First-principles data

HSE12 gives CuInTeS [Cc] a theoretical band gap of 1.42 eV.
DFT-r2SCAN predicts that rhombohedral KNbO3 [R-3, #148] has a theoretical band gap of 4.40 eV.
HSE06+D3 predicts that a sheet of La2SeF2Cl2 [R-3m] (2 layers) has a theoretical band gap of 3.76 eV.
DFT-HSE06 gives rhombohedral Sc4PtNi2Au [R-3m, #166] a theoretical band gap of 0.00 eV.
DFT (LDA) predicts that Li5Cu [Amm2] has a theoretical band gap of 0.00 eV.
DFT-r2SCAN gives orthorhombic SrYAgSSe2 [Cmcm, #63] a theoretical band gap of 1.84 eV.
DFT-r2SCAN predicts that Pb3S2Se [P21/m] has a theoretical band gap of 0.66 eV.
HISS gives the (010) orthorhombic TiNi2CuAl2 surface [Amm2, #38] (6.3 Å film) a theoretical band gap of 0.00 eV.